{"formula": "kyanite (Al₂SiO₅)", "case": "point defect V_Al⁰ (site 3 of 4), 32-atom supercell, referenced to the pure elements", "xc": "GGA-PBEsol", "energy of formation [eV]": 12.90}
{"formula": "Ta₃NbO₁₀", "sg": "Pm", "case": "point defect V_O⁰ (site 8 of 10), 28-atom supercell, referenced to the pure elements", "xc": "GGA-PBE", "remark": "doubtful: it includes the strain energy of another functional's geometry", "energy of formation [eV]": 5.85}
{"formula": "RuAl₂", "sg": "I4/mmm", "case": "point defect Al_Ru⁰, aluminum-rich, 27 atoms/cell", "xc": "GGA-PBE", "energy of formation [eV]": 0.57}
{"formula": "SnO2", "sg": "Pbca", "case": "neutral Sn interstitial, 48-atom cell, Sn-rich", "xc": "PW91", "remark": "doubtful: it includes the strain energy of another functional's geometry", "energy of formation [eV]": 5.18}